We ran r²SCANh on Ga16Mo7SeO48 (Fmmm) and found that its total magnetic moment per atom is 0.00 Bohr magnetons per atom.
We ran HSE06 on SrCo4O8 (R-3m) and found that its ΔE_f is -1.45 eV/atom.
We ran r²SCAN, from the Fermi surface on Fe2Co3 (I4/mmm) and found that its average plasma frequency is 6.80 eV.
When Li2(BF4)F (C2/c) is calculated with TASK, the calculated difference between the minimum direct gap and the fundamental gap with the TASK functional is 0.00 eV.
When Ni2Si3 (Pnma) is calculated with r²SCAN, the volume is 12.9 Å³/atom.
We ran r²SCAN on the (10-11) surface of Sr3PbNiO6 (R-3c) and found that its E_surf is 0.84 J m⁻².
When zircon-type ScAsO4 is calculated with r²SCAN, the density is 4.41 g cm⁻³, the E_hull (compound itself excluded from the hull) is -117 meV atom⁻¹ and the E_coh is 5.51 eV/atom.
When CaNdMnTiO6 (Pc) is calculated with r²SCAN, the density is 5.53 g cm⁻³ and the E_hull (compound itself excluded from the hull) is 26 meV atom⁻¹.
We ran r²SCAN+rVV10 on BaCdPF (P4/nmm) and found that its volume is 22.1 Å³/atom.
We ran r²SCAN on the (100) face of sulvanite (Cu3VS4) (remark: may be polar) and found that its E_surf is 0.72 J m⁻².
When Zr3RuSi3 (Pnma) is calculated with r²SCAN, the B_0 is 167 GPa.
When Mg4Te3S (I-42m) is calculated with derived from a search for surface states (r²SCAN+rVV10) (remark: may differ on a face or cut of like energy), the bulk bandgap retention at the surface with a semilocal functional is 93 %.
When hexagonal WC (P-6m2) (spin-unpolarized) is calculated with r²SCAN, the density is 15.61 g cm⁻³, the E_coh is 7.97 eV/atom and the total DOS at the Fermi energy is 0.136 per eV per atom. As measured, WC (P-6m2) has a density of 15.6 g/cm³ (ceramic, hot-pressed). As measured, WC (hexagonal, P-6m2) has a cohesive energy of 8.31 eV per atom (atomization energy from thermochemical data at 298 K).
We ran r²SCAN+rVV10 on the (100) surface of Cs2CdTe2 (Ibam) and found that its E_surf is 0.25 J m⁻².
We ran r²SCAN on LiNb7O12 (P21/c) and found that its maximum local moment m_max is 0.14 μ_B and its saturation magnetic polarisation J_s is 0.00 T.
We ran RPBE on the MgPd14Pt(101) surface (P4/mmm) and found that its RPBE-calculated hydrogen adsorption energy ΔE_H* is -0.49 eV, its RPBE-calculated oxygen adsorption energy ΔE_O* is 1.02 eV and its ΔE_H* − ΔE_O* (RPBE) is -1.52 eV.
When Fe3AlSi2 (P-3m1) is calculated with r²SCAN, the density is 6.62 g cm⁻³, the E_hull (compound itself excluded from the hull) is 7 meV atom⁻¹, the E_coh is 4.77 eV/atom and the total DOS at the Fermi energy is 0.50 per eV per atom.
We ran r²SCAN on Cu8Si (Cmcm) and found that its mean formation energy of a set of vacancies is 0.83 eV.
We ran r²SCAN, against HSE06's band edges on the Bi_Hf defect in HfZrO4 (P-4m2) and found that its E_C − E_D is 3.91 eV, its acceptor charge transition level referenced to the VBM is 2.05 eV and its depth ΔE of the deepest defect level from the closer of E_c and E_v is 2.05 eV.
We ran r²SCAN on the (11-20) surface of ferroelectric LiTaO3 (R3c) (remark: perhaps lowered by a distortion) and found that its E_surf is 1.43 J m⁻².
When the Zr3Ti2Ga3(11-22) surface (P63/mcm) is calculated with r²SCAN+rVV10, the E_surf is 2.10 J m⁻².
When GaAlSb2 (R3m) is calculated with an optimally tuned hybrid (PBE-based), the short-range HFX fraction α_SR (tuned) is 26.5 % and the Wannier function spread (tuning orbital) is 3.88 Å².
When KNbO3 (Amm2) is calculated with r²SCAN, the minimum swap energy ΔE_swap over pairs of unlike atoms is 5.57 eV.
We ran r²SCAN on NbFeAl (Amm2) and found that its density is 6.71 g cm⁻³, its E_hull (compound itself excluded from the hull) is 3 meV atom⁻¹, its E_coh is 5.20 eV/atom and its total DOS at the Fermi energy is 0.57 per eV per atom.
When Cr3Si (Pm-3n) is calculated with r²SCAN, the total magnetic moment per atom is 0.00 Bohr magnetons per atom.
When the (100) surface of Zn2NBr (Pna21) (atoms: as cut) is calculated with r²SCAN+rVV10, the ionisation energy I at the semilocal level is 5.79 eV and the CBM depth below vacuum (semi-local functional) is 3.30 eV.
We ran HSE06 on MgZn7O8 (P3m1) and found that its volume is 11.9 Å³/atom.
When Sr2La2CoFeO8 (Amm2) is calculated with r²SCAN, the percentage of total facet area from the dominant form in the equilibrium morphology is 33 %.
When ilmenite-type MnGeO3 is calculated with HSE06, the ΔE_f is -1.84 eV/atom.
We ran r²SCAN+rVV10 on cubic perovskite KBiO3 (Pm-3m) and found that its volume is 14.6 Å³/atom.
We ran r²SCAN on cubic BaZrO3 (Pm-3m) and found that its self-trapping energy of the hole polaron is 0.35 eV and its self-trapped hole (STH) level above E_v is 1.34 eV.
When LaAl11 (I41/amd) is calculated with r²SCAN, harmonic, the lowest zone-center optical phonon frequency from r2SCAN (imaginary modes shown as negative) is 57 1/cm, the r2SCAN maximum zone-center phonon frequency without the nonanalytic correction is 371 1/cm, the softest cell-doubling zone-boundary phonon in r2SCAN (imaginary frequencies given as negative) is 42 1/cm, the r²SCAN minimum phonon frequency (negative if imaginary, otherwise set to 0) is 0 1/cm, the maximum phonon frequency (r2SCAN) is 371 1/cm and the mode-averaged phonon frequency ω_avg from the r2SCAN meta-GGA is 213 1/cm.